Simulation summary

compound	system	method	remark	result
AlN(0001), with NH2 on three in four of the top Al atoms and NH3 on the rest	reaction AcOH → C2H3O2* + H* (AcOH = acetic acid), 1.00 nm² cell	r2SCAN+rVV10	the polar slab has an unscreened field	net Bader charge of the reacting N atom at the TS -1.53 e; net Bader charge of the reacting O atom at the TS -1.25 e; net Bader charge of the reacting H atom at the TS 0.59 e
amorphous Si₃N₄ with 4.3×10¹⁴ cm⁻² NH₂ and 4.3×10¹⁴ cm⁻² NH	reaction N-H* + HfCpCl3 → N-Hf(C5H5)Cl2* + HCl (HfCpCl3 = trichloro(cyclopentadienyl)hafnium) at a full inhibitor layer of acetic acid (bound by AcOH + NH2* → C2H3O2* + NH3; 4.3 per nm²), less one molecule per cell,, cell footprint 1.16 nm²	r2SCAN+rVV10	one patch of a glass that a learned potential made; the slab has a lower form	net Bader charge of the reacting N atom at the TS -2.11 e; net Bader charge of the reacting H atom at the TS 0.40 e; net Bader charge of the reacting Hf atom at the TS 2.45 e; net Bader charge of the reacting Cl atom at the TS -0.51 e
bare Cu(111) surface	reaction C6H6N* + H2 → aniline + H* at a full inhibitor layer of aniline (bound by aniline → C6H6N* + ½ H2; 5.4 per nm²), cell footprint 1.48 nm²	r2SCAN+rVV10	-	net Bader charge of the reacting N atom at the TS -1.19 e
θ-TaN(0001), with a full layer of NH in the places of the next N	reaction N-H* + HfCl4 → N-HfCl3* + HCl, 0.89 nm² cell	r2SCAN+rVV10	its electronic state is in doubt	net Bader charge of the reacting N atom at the TS -1.60 e; net Bader charge of the reacting H atom at the TS 0.41 e; net Bader charge of the reacting Hf atom at the TS 2.49 e; net Bader charge of the reacting Cl atom at the TS -0.54 e
H-terminated GaN(0001) apart from the reaction site	reaction GaCl3(g) + NH2* → NH(GaCl2)* + HCl(g) (exchange with a surface group; the two bonds swap partners) at a surface Ga atom, 0.75 ML H coverage, H on an adjacent Ga, 1.05 nm² surface cell	r2SCAN+rVV10	the surface rearranged as it relaxed	net Bader charge of the reacting N atom at the saddle point -1.39 e; net Bader charge of the reacting H atom at the saddle point 0.45 e; net Bader charge of the reacting Ga atom at the saddle point 1.61 e; net Bader charge of the reacting Cl atom at the saddle point -0.62 e
bare Ru(0001) surface	reaction [C6H17NSi2]H* + Ru(EtCp)2 → [C6H17NSi2]Ru(EtCp)* + EtCpH (Ru(EtCp)2 = bis(ethylcyclopentadienyl)ruthenium) at a full inhibitor layer of hexamethyldisilazane (bound by SiMe3(NHSiMe3) → Si2C6H18N* + ½ H2; 1.9 per nm²), less one molecule per cell,, cell footprint 1.57 nm²	r2SCAN+rVV10	other bonds change too	net Bader charge of the reacting N atom at the TS -2.02 e; net Bader charge of the reacting H atom at the TS 0.30 e; net Bader charge of the reacting Ru atom at the TS 0.78 e; net Bader charge of the reacting C atom at the TS -0.17 e
SiOCH, modeled as methylated amorphous SiO₂ with 2.8 Si-CH₃ and 1.4 OH per nm²	reaction [C4H12NSi]* + Ru(tmm)(CO)3 → [C4H12NSi]Ru(tmm)(CO)2* + CO (Ru(tmm)(CO)3 = tricarbonyl(trimethylenemethane)ruthenium) at a full inhibitor layer of bis(dimethylamino)dimethylsilane (bound by SiMe2(NMe2)2 + H* → SiC4H12N* + C2H7N; 0.7 per nm²), cell footprint 1.45 nm²	r2SCAN+rVV10	an unconfirmed saddle; one patch of a glass that a learned potential made; the slab may have a lower form	net Bader charge of the reacting N atom at the TS -1.47 e; net Bader charge of the reacting Ru atom at the TS 0.87 e; net Bader charge of the reacting C atom at the TS 1.12 e
a-HfO₂ with an OH site density of 6.7 sites/nm²	reaction [C4H12NSi]* + Ru(tmm)(CO)3 → [C4H12NSi]Ru(tmm)(CO)2* + CO (Ru(tmm)(CO)3 = tricarbonyl(trimethylenemethane)ruthenium) at a full inhibitor layer of bis(dimethylamino)dimethylsilane (bound by SiMe2(NMe2)2 + H* → SiC4H12N* + C2H7N; 1.7 per nm²), less one molecule per cell,, cell footprint 1.19 nm²	r2SCAN+rVV10	an unconfirmed saddle; one patch of a glass that a learned potential made	net Bader charge of the reacting N atom at the TS -1.41 e; net Bader charge of the reacting Ru atom at the TS 0.87 e; net Bader charge of the reacting C atom at the TS 1.09 e
bare Rh(111) surface	reaction NMe2* + H* → HNMe2 (ligand's removal by adsorbed hydrogen; following HNMe2 → NMe2* + H*), cell cross-section 0.99 nm² parallel to the surface	r2SCAN+rVV10	r2SCAN+rVV10's magnetism here may be an artefact	net Bader charge of the reacting N atom at the saddle point -0.99 e; net Bader charge of the reacting H atom at the saddle point 0.03 e
bare Mo(110) surface	reaction C6H6N* + H2O → aniline + OH* at a full inhibitor layer of aniline (bound by aniline → C6H6N* + ½ H2; 2.6 per nm²), cell footprint 1.54 nm²	r2SCAN+rVV10	-	net Bader charge of the reacting N atom at the TS -1.21 e; net Bader charge of the reacting O atom at the TS -1.22 e; net Bader charge of the reacting H atom at the TS 0.60 e
TiN(100) (clean surface)	reaction [C6H5N]H* + WF6 → [C6H5N]WF5* + HF at a full inhibitor layer of aniline (bound by aniline → C6H6N* + ½ H2; 4.5 per nm²), less one molecule per cell,, cell footprint 1.78 nm²	r2SCAN+rVV10	-	net Bader charge of the reacting N atom at the TS -1.36 e; net Bader charge of the reacting H atom at the TS 0.68 e; net Bader charge of the reacting W atom at the TS 2.89 e; net Bader charge of the reacting F atom at the TS -0.74 e
a-Si₂N₂O surface with 1.7 NH₂ nm⁻², 3.4 OH nm⁻² and 3.4 NH nm⁻²	reaction O-H* + MoCl5 → O-MoCl4* + HCl at a full inhibitor layer of (dimethylamino)trimethylsilane (bound by SiMe3(NMe2) + H* → SiC3H9* + C2H7N; 2.5 per nm²), less one molecule per cell,, cell footprint 1.18 nm²	r2SCAN+rVV10	an unconfirmed saddle; one patch of a glass that a learned potential made; the slab has a lower form	net Bader charge of the reacting N atom at the TS -2.09 e; net Bader charge of the reacting O atom at the TS -1.43 e; net Bader charge of the reacting H atom at the TS 0.61 e; net Bader charge of the reacting Mo atom at the TS 2.13 e; net Bader charge of the reacting Cl atom at the TS -0.65 e
bare W(110)	reaction [C6H5N3]* + Mo(CO)6 → [C6H5N3]Mo(CO)5* + CO at a full inhibitor layer of benzotriazole (bound by benzotriazole → C6H5N3*; 2.0 per nm²), 1.48 nm² cell	r2SCAN+rVV10	-	net Bader charge of the reacting N atom at the TS -0.72 e; net Bader charge of the reacting Mo atom at the TS 1.45 e; net Bader charge of the reacting C atom at the TS 1.07 e
amorphous Al2O3 with 7.2 OH per nm²	reaction [C6H5N]H* + AlMe3 → [C6H5N]AlMe2* + CH4 (AlMe3 = trimethylaluminium) at a full inhibitor layer of aniline (bound by aniline + OH* → C6H6N* + H2O; 4.5 per nm²), less one molecule per cell,, 1.11 nm² cell	r2SCAN+rVV10	one patch of a glass that a learned potential made; the slab has a lower form	net Bader charge of the reacting N atom at the TS -1.74 e; net Bader charge of the reacting H atom at the TS 0.34 e; net Bader charge of the reacting Al atom at the TS 2.41 e; net Bader charge of the reacting C atom at the TS -0.60 e
m-ZrO₂(1̄11) surface hydroxylated with 4.5 bridge-bonded OH per nm²	reaction O-Zr(C5H5)(NMe2)2* + H2O → O-Zr(C5H5)(NMe2)(OH)* + HNMe2 (co-reactant's ligand exchange; following O-H* + ZrCp(NMe2)3 → O-Zr(C5H5)(NMe2)2* + HNMe2; the grafted Zr is bonded to two O of the surface), cell cross-section 1.33 nm² parallel to the surface	r2SCAN+rVV10	-	net Bader charge of the reacting N atom at the saddle point -1.23 e; net Bader charge of the reacting O atom at the saddle point -1.27 e; net Bader charge of the reacting H atom at the saddle point 0.57 e